HSE06 on r2SCAN geometries predicts that a Zn atom (bonded to 5 O; 3.64 Å from the defect) at an O vacancy holding one H (charge -1; as H on metal; the missing O was bonded to 2 In and 2 Zn; nearest metals Zn at 1.9 Å, Zn at 2.0 Å, In at 2.2 Å, In at 2.4 Å and Zn at 3.3 Å) in amorphous indium zinc oxide with an atomic In:Zn ratio of 1:2 (remark: such values missed their lab check; a learned potential made the glass; it may ionize in a larger cell; metals trap two of the electrons, and in HSE06 such forms are almost never as stable as charge +1) has a ⁶⁷Zn C_Q of -24.1 MHz.

HSE06 on r2SCAN geometries predicts that a Zn atom (bonded to 4 O; 2.61 Å from the defect) at interstitial H (charge -1; as a hydroxyl; nearest metals Zn at 2.4 Å, Zn at 2.5 Å, Zn at 2.6 Å, In at 2.6 Å and Ga at 2.8 Å) in amorphous InGaZnO4 (remark: such values missed their lab check; a learned potential made the glass; it may ionize in a larger cell; metals trap two of the electrons, and in HSE06 such forms are almost never as stable as charge +1) has a ⁶⁷Zn C_Q of 22.4 MHz.